At the r²SCAN+rVV10 level, the reaction MoCl5 → MoCl4* + Cl* (dissociative adsorption) on clean (111) surface of Ir (1.02 nm² slab cell) shows a QTAIM (Bader) charge of the reacting Ir atom at the transition state of -0.21 e, a QTAIM (Bader) charge of the reacting Mo atom at the transition state of 1.64 e and a QTAIM (Bader) charge of the reacting Cl atom at the transition state of -0.40 e.